Computed values

| compound | case | functional | remark | result |
|---|---|---|---|---|
| an O vacancy with added N near the interface of amorphous Al2O3 on amorphous InGaZnO4 | 2.5 Å into the amorphous InGaZnO4 from interface 2 | r2SCAN | one site in one model; the glass itself may hold the carrier; the defect moves or rebonds away from this site; includes a wider rearrangement of the stack; an unsure charge correction; the same calculation in HSE06 missed its lab check | Fermi level above the amorphous InGaZnO4 VBM at which charge states +4 and -1 have equal formation energy 1.15 eV |
| C on O's site with added H near the interface of amorphous SiO2 on amorphous InGaZnO4 | 1.2 Å into the amorphous SiO2 from interface 1 | HISS | one site in one model; the same calculation in HSE06 missed its lab check | Fermi level above the amorphous InGaZnO4 VBM at which charge states 0 and -1 have equal formation energy 3.22 eV |
| V_O with added S near the a-HfO2/a-InGaZnO4 interface | in the amorphous HfO2, 5.7 Å away from interface 1 | HSE06 | one site in one model; one charge is only metastable; the defect moves or rebonds away from this site; includes a wider rearrangement of the stack; its depth differs with its charge; this method missed its lab check | Fermi level above the amorphous InGaZnO4 VBM at which charge states +2 and +1 have equal formation energy 3.64 eV |